{"formula": "Ge₂MoSi₂V₃", "sg": "Pmm2", "xc": "HSE06", "formation enthalpy [eV per atom]": -0.22}